Q: What does LDA give for the (110) surface plane of rock-salt yttrium monobismuthide [Fm-3m, no. 225] (film thickness 8.8 Å)?
A: The workfunction is 4.06 eV.